Computed values

SrAu4CTe in R3m / AM05 / formation energy: 0.35 eV per atom
Cd6SSe5 in P3m1 / PBE / formation energy: -0.63 eV per atom
Ba2ScTaO6 in P4/mmm / PBE / formation energy: -3.13 eV per atom
Pb5C3Ge2 in R3m / MACE-MPA-0 (machine-learned potential) / formation energy: 0.51 eV per atom
Ga4PAsSb2 in P1 / PET-OMat-S (machine-learned potential) / formation energy: -0.22 eV per atom
Pd4AuAgSn4 in Pm / vdW-DF-cx (remark: doubtful: it includes the strain energy of another functional's geometry) / formation energy: -0.37 eV per atom
InGaSSe in P3m1 / PET-OMAD-S (machine-learned potential) (remark: doubtful: it includes the strain energy of another functional's geometry) / formation energy: -0.52 eV per atom
Al3Ga4As7 in R3m / PET-MAD-S 1.6 (machine-learned potential) / formation energy: -0.52 eV per atom